DFT results

Calculations on rhombohedral Ag$_{2}$Cl$_{6}$SnZn in R3 with r2SCAN meta-GGA yield a convex hull distance ΔE$_{hull}$ of 53 meV atom⁻¹, a cohesive energy (E$_{coh}$) of 2.79 eV per atom, a D$_{calc}$ of 4.20 g/cm3 and a ΔH$_{f}$ (incl. SOC) of -0.955 eV per atom.